According to r²SCAN, monoclinic Y$_{6}$Ge$_{2}$C [P2$_{1}$/c, no. 14] has a resistivity times mean free path along worst axis of 68.3 ×10⁻¹⁶ Ω m² and a spin polarisation of current of 47 %.

At the r²SCAN level, Y4MgRu2Cu [R-3m] shows a resistivity times mean free path along worst axis of 14.1 ×10⁻¹⁶ Ω m².

According to r²SCAN, monoclinic La$_{6}$Ag$_{3}$Zn [P2$_{1}$/m, no. 11] has a resistivity times mean free path along worst axis of 46.5 ×10⁻¹⁶ Ω m².

According to r²SCAN, orthorhombic Ti$_{5}$VCo$_{6}$ [Immm, no. 71] has a resistivity times mean free path along worst axis of 16.5 ×10⁻¹⁶ Ω m² and a spin polarisation of current of 43 %.

According to r²SCAN, orthorhombic MnRhP$_{2}$ [Pmc2$_{1}$, no. 26] has a resistivity times mean free path along worst axis of 34.0 ×10⁻¹⁶ Ω m².

At the r²SCAN level, trigonal Nb$_{6}$Mo$_{2}$Ga [P$\bar{3}$m1, no. 164] shows a resistivity times mean free path along worst axis of 16.2 ×10⁻¹⁶ Ω m².

At the r²SCAN level, rhombohedral Hf$_{8}$C$_{5}$N$_{3}$ [R$\bar{3}$m, no. 166] shows a resistivity times mean free path along worst axis of 13.3 ×10⁻¹⁶ Ω m².

At the r²SCAN level, Au8Zn2Sn [C2/m] shows a resistivity times mean free path along worst axis of 13.3 ×10⁻¹⁶ Ω m².